According to r²SCAN, GaS3Sc (space group P6_1, #169) has a mean linear thermal expansion at 300 K in the full quasi-harmonic approximation by r2SCAN of 8.9 10⁻⁶/K and a share of the positive part of the expansion at 300 K that modes with a negative Grüneisen parameter cancel, by r2SCAN of 3 %. At the r²SCAN+rVV10 level, alpha-O5V2 shows a calculated band gap of 2.03 eV. Measurements on it find an optical gap of 2.2 eV (orthorhombic, single crystal, optical absorption edge).